DFT results

| compound | case | theory | result |
|---|---|---|---|
| corundum (Al2O3) | Y_{Al}-C_{Al}, charge +2, spin 1/2, about C1 symmetry | r2SCAN on HSE06 geometries | net unpaired spin on all aluminum atoms combined -0.02 electrons; net unpaired spin on all carbon atoms combined 0.00 electrons; net unpaired spin on all oxygen atoms combined 1.01 electrons; net unpaired spin on all yttrium atoms combined 0.00 electrons |
| wurtzite AlN | Ti_{Al}-Si_{Al}, charge +1, spin 1/2, about C1 symmetry | PBEsol on HSE06 geometries | net unpaired spin on all aluminum atoms combined 0.08 electrons; net unpaired spin on all nitrogen atoms combined 0.11 electrons; net unpaired spin on all silicon atoms combined 0.01 electrons; net unpaired spin on all titanium atoms combined 0.79 electrons |